Calculated properties

crystal, system, method, remark, result
Ga vacancy near the interface of Al2O3 on GaN(0001), "6.1 Å into the GaN from interface 1 (Ga-face (0001) GaN against Al2O3), site bonded to 4 N", TASK, one site in one model; a metastable level in HSE06; a broken-symmetry spin state; the same calculation in HSE06 missed its lab check, "E_t − E_v (+1/0), GaN 0.03 eV"
O vacancy near the interface of a SiO2 layer on the polar faces of GaN, "2.5 Å inside the a-SiO2 layer, measured from interface 1 with the Ga-face (0001) of GaN, site bonded to 2 Si atoms", HSE06, one site in one model; a metastable level; this method missed its lab check, "E_t − E_v (+1/0), GaN 0.82 eV; depth of the (+1/0) level below the GaN conduction band minimum 2.39 eV; Fermi level above the amorphous SiO2 VBM at which charge states +1 and 0 have equal formation energy 1.87 eV; E_c − E(+1/0), amorphous SiO2 5.60 eV"
N vacancy near the interface of a Si3N4 layer on the polar faces of GaN, "3.7 Å inside the a-Si3N4 layer, measured from interface 1 with the Ga-face (0001) of GaN, site bonded to 3 Si atoms", TASK, one site in one model; the defect moves or rebonds away from this site; includes a wider rearrangement of the stack; the same calculation in HSE06 missed its lab check, "E_t − E_v (+1/-1), GaN 2.03 eV"
V_N near the interface of coherently strained Al0.25Ga0.75N on GaN(0001), "4.2-Å depth in GaN relative to interface 1, (0001) (Ga-polar) GaN face adjoining Al0.25Ga0.75N, bonded to 4 Ga atoms", HSE06, one site in one model; a metastable level; this method missed its lab check, "E_t − E_v (+3/+2), GaN 0.52 eV; depth of the (+3/+2) level below the GaN conduction band minimum 2.69 eV; E_t − E_v (+3/+2), Al0.25Ga0.75N 0.77 eV; depth of the (+3/+2) level below the Al0.25Ga0.75N conduction band minimum 2.94 eV; E_t − E_v (+2/+1), GaN 0.42 eV; depth of the (+2/+1) level below the GaN conduction band minimum 2.79 eV"